[SevenNet-l3i5 (machine-learned potential)] Ba3La4Se9 (space group R3): c44 = 13.87 GPa, Poisson's ratio (Hill) = 0.375, polycrystalline P-wave velocity = 3.347 km/s, transverse sound velocity v_t of the polycrystalline aggregate = 1.498 km/s, Debye temperature Θ_D from the average sound velocity = 151.7 K